* BiCdMgLi2Sb (#25): GGA-PBEsol volume 25.0 Å^3/atom
* Hf2CN4 (P-3m1), +2% uniaxial strain along [0001]: r²SCAN volume 12.3 Å^3/atom
* GePtO4 (#109): GGA-PBEsol harmonic mean of the directional hole effective masses 1.786 m_0
* AgSn2 intermetallic (#140): GGA-PBEsol volume 23.0 Å^3/atom
* Si3CSn2 (#44), -0.75% biaxial strain in the (100) plane: rVV10 near-Fermi-level density of states (DOS, window half-width ≈ 0.2 eV) 0.135 states/eV per atom
* Cs6OTe2 (#225): r²SCAN+D3(BJ)-ATM E_form -1.29 eV atom⁻¹
* yttrium palladium mercury germanide (YPdHgGe2) (#119): r²SCAN+SOC near-Fermi-level density of states (DOS, window half-width ≈ 0.2 eV) 0.226 states/eV per atom
* Mo3TaCN (#8): GGA-PBEsol lowest optical phonon frequency at Γ (imaginary shown as negative) 133.2 1/cm, electron-phonon interaction constant lambda 0.598, conduction-electron mean free path at 300 K 3.989 nm